When a C atom (in a molecule with no bond to the surface; bonded to 3 H and C; one of 2 alike) of intact adsorbed acetylacetone (enol) on amorphous SiO2 bearing 4.1 OH groups per square nanometer (coverage = 0.69/nm2) is calculated with r2SCAN ΔSCF on r2SCAN+rVV10 geometries (remark: not checked against measurements; one small patch, and a learned potential made the glass; the surface is metastable, as it has a lower form), the C 1s binding energy shift relative to C bonded to 3 H and C in gas-phase Hacac (1.50 Å from its heavy neighbor) is -0.25 eV, the initial-state part of the C 1s shift (relative to C bonded to 3 H and C in gaseous Hacac, 1.50 Å from its heavy neighbour) is 0.47 eV and the final-state (screening) part of the C 1s shift (relative to C bonded to 3 H and C in gaseous Hacac, 1.50 Å from its heavy neighbour) is -0.72 eV.
When a C atom (in C4H10Ga; bonded to 3 H and C; one of 2 alike) of reacted GaEt3 (split into C4H10ClGa (with Cl from the slab, with no bond to the surface) and C2H5 (on Si)) on Cl-terminated Si(100)-(2×1) (one Cl per dimer atom) (coverage = 0.85/nm2) is calculated with r2SCAN ΔSCF on r2SCAN+rVV10 geometries (remark: not checked against measurements; other products may be lower), the C 1s binding energy shift relative to C bonded to 3 H and C in gas-phase GaEt3 is -0.81 eV, the initial-state part of the C 1s shift (relative to C bonded to 3 H and C in gaseous GaEt3) is 0.28 eV and the final-state (screening) part of the C 1s shift (relative to C bonded to 3 H and C in gaseous GaEt3) is -1.09 eV.